Calculated properties

Task: estimate the DFT (r2SCAN) result for tetragonal MoFe2Al (I4/mmm).
Answer: lattice constant a 4.206 angstrom and cell length c 5.857 angstrom